DFT results

Calculations on tetragonal FeGa2Al [#113] with r2SCAN yield a mean atomic volume of 15.4 Å3/atom.
Calculations on ZrNiAg2 [Pmmm] with r2SCAN yield a mean atomic volume of 17.0 Å3/atom.
With r2SCAN, we obtain for triclinic KOsBeH7 [#2] a mean atomic volume of 11.1 Å3/atom.
Calculations on tetragonal AgMoPO4F2 [#82] with r2SCAN+rVV10 yield a mean atomic volume of 14.3 Å3/atom.
With r2SCAN+U, we obtain for CuFeTeO5F [Pna21] a mean atomic volume of 10.9 Å3/atom.
Calculations on RuSbTe4 [C2/m] with r2SCAN+rVV10 yield a mean atomic volume of 29.1 Å3/atom.
Calculations on Y2Zn2TaN5 [Cm] with r2SCAN yield a mean atomic volume of 13.3 Å3/atom.
Calculations on orthorhombic Zn3O [#17] with r2SCAN yield a mean atomic volume of 13.0 Å3/atom.
With r2SCAN, we obtain for cubic LuZrCo2 [#225] a mean atomic volume of 17.0 Å3/atom.
With r2SCAN, we obtain for monoclinic TaNbSi2N6 [#15] a mean atomic volume of 11.6 Å3/atom.
With r2SCAN, we obtain for rhombohedral LiTaO2 [#160] a mean atomic volume of 9.6 Å3/atom.
Calculations on orthorhombic RhSiSb [#64] with r2SCAN+rVV10 yield a mean atomic volume of 17.9 Å3/atom.
With r2SCAN+rVV10, we obtain for hexagonal MgMn2Te3 [#193] a mean atomic volume of 24.8 Å3/atom.
Calculations on Ba2Mn2Fe7GaO16 [P2] with r2SCAN+U yield a mean atomic volume of 13.0 Å3/atom.
With r2SCAN, we obtain for orthorhombic Pt4Ge5 [#62] a mean atomic volume of 17.1 Å3/atom.
Calculations on monoclinic CaAgTe2 [#12] with r2SCAN yield a mean atomic volume of 31.7 Å3/atom.
Calculations on hexagonal BaPbSn [#186] with r2SCAN+rVV10 yield a mean atomic volume of 37.6 Å3/atom.
With r2SCAN, we obtain for NbMnAuSnSi [Cm] a mean atomic volume of 18.9 Å3/atom.
Calculations on trigonal Zn3Ge3N4 [#164] with r2SCAN yield a mean atomic volume of 13.0 Å3/atom.
Calculations on trigonal ScC3Bi4 [#156] with r2SCAN+rVV10 yield a mean atomic volume of 23.4 Å3/atom.
Calculations on monoclinic YSbSe4 [#14] with r2SCAN+rVV10 yield a mean atomic volume of 24.1 Å3/atom.
With r2SCAN, we obtain for triclinic Cu2RuO5 [#2] a mean atomic volume of 10.4 Å3/atom.
With r2SCAN+rVV10, we obtain for orthorhombic SrAuSnF7 [#46] a mean atomic volume of 14.8 Å3/atom.
Calculations on hexagonal AlB2 [#191] (non-spin-polarized) with r2SCAN yield a mean atomic volume of 8.5 Å3/atom.